1. WVN$_{2}$ (tungsten vanadium nitride) (space group #187): DFT (PBEsol) electrical resistivity at 300 K 13 μΩ cm
2. Sr$_{2}$Si (strontium silicide) (space group #62): DFT (PBEsol) Hill-averaged shear modulus G$_{H}$ 18.43 GPa, polycrystalline Young's modulus (Hill) 46.10 GPa, ν$_{VRH}$ 0.250, polycrystalline longitudinal sound velocity 3.966 km s⁻¹, isotropic aggregate V$_{S}$ 2.289 km s⁻¹
3. zinc-blende ZnSe (space group #216): HSEsol theoretical band gap 2.4 eV [lab value: band gap = 2.7 eV (zincblende, 298 K)]
4. RuMo intermetallic (space group #164), constrained to the RuIr lattice: DFT (PBEsol) average nearest-neighbor distance 2.603 angstrom, mean distance between the molybdenum site and the 12 closest atoms 2.711 angstrom